Compound & System & Theory & Remark & Initial-state contribution to the In 1s binding energy shift from the average over In atoms in the defect-free film [eV] & Defect-induced initial-state shift in the In 1s binding energy of the same atom [eV] \\
\hline
amorphous InZnO_x (In/Zn = 5/1) & In atom (bonded to 5 O; to 4 O without the defect; 2.68 Å from the defect) at interstitial H (charge -1; as a hydroxyl; nearest metals Zn at 2.3 Å, Zn at 2.6 Å, In at 2.7 Å, In at 2.7 Å and In at 3.0 Å) & r2SCAN & not checked against measurements; a learned potential made the glass; it may ionize in a larger cell; metals trap two of the electrons, and in HSE06 such forms are almost never as stable as charge +1; includes a lasting rearrangement of the glass; without the cell's charged background, about 0.2 eV higher per unit of positive charge; with the core hole its sign may differ & 0.08 & 0.11 \\
amorphous InGaO_x (In/Ga = 1/1) & In atom (bonded to 5 O; 2.65 Å from the defect) at interstitial H (charge +1; as a hydroxyl; nearest metals Ga at 2.5 Å, In at 2.6 Å, In at 2.9 Å, Ga at 3.1 Å and Ga at 3.2 Å) & r2SCAN & not checked against measurements; a learned potential made the glass; without the cell's charged background, about 0.2 eV higher per unit of positive charge; with the core hole its sign may differ & 0.16 & 0.22 \\
amorphous In-Ga oxide (In:Ga = 2:1) & In atom (bonded to 6 O; 3.48 Å from the defect) at interstitial H (charge -1; as a hydroxyl; nearest metals Ga at 2.5 Å, In at 2.6 Å, In at 2.7 Å, Ga at 2.8 Å and In at 3.5 Å) & r2SCAN & not checked against measurements; a learned potential made the glass; it may ionize in a larger cell; metals trap two of the electrons, and in HSE06 such forms are almost never as stable as charge +1; without the cell's charged background, about 0.2 eV higher per unit of positive charge; with the core hole its sign may differ & -0.23 & -0.07 \\
amorphous In-Zn oxide (In:Zn = 2:1) & In atom (bonded to 6 O; 3.41 Å from the defect) at an O vacancy (charge 0; the missing O was bonded to 3 In and 1 Zn; nearest metals In at 2.0 Å, In at 2.1 Å, In at 2.5 Å, Zn at 2.8 Å and In at 3.0 Å) & r2SCAN & not checked against measurements; a learned potential made the glass; it may ionize in a larger cell; with the core hole its sign may differ & 0.19 & 0.20 \\